First-principles data

[r2SCAN on r2SCAN+rVV10 geometries] (0001) face of wurtzite-structure ZnO after hydroxylation, carrying 5.6 OH bridges per nm², B atom (bonded to 3 F, and to O of the surface) of intact adsorbed BF3, at a coverage of 0.92/nm² (remark: the slab has an unscreened polarization field; a bond of the surface opens): Bader charge on B in the ground state = 2.45 e, QTAIM charge of B in the presence of the core hole, including the hole's charge = 2.29 e, adsorbate's uptake of Bader electrons in response to core ionisation (overstates the charge transfer) = 0.48
[r2SCAN meta-GGA] h-boron nitride (P63/mmc), complex of a N-on-B antisite and a N-on-B antisite, experimental lattice constants, q = 0: avg. Bader charge (4 B sites, 3.3 Å from defect center) = 2.21 e, N Bader charge (one atom, 3.3 Å from the defect center) = -2.21 e, avg. Bader charge (2 B sites, 3.7 Å from defect center) = 2.21 e
[r2SCAN meta-GGA] wurtzite beryllium monoxide, complex of substitutional B on the Be site and substitutional Li on the Be site, charge 0, atom: B with 4 O at 1.45 to 1.53 Å, part of the defect: ground-state Bader charge of B = 2.37 e
[r2SCAN meta-GGA] moly disilicide (I4/mmm), B hopping between interstitial positions, highest-energy transition state of 3D migration, B with 4 Si and 2 Mo neighbors, host Si off-site: partial charge on boron from Bader analysis = -0.76 e, B Bader volume = 9.8 Å³